orthorhombic K3Na2I5 [No. 71]
functional: DFT (PBEsol)
lowest zone-centre optic mode frequency (negative when imaginary): 27.61 cm-1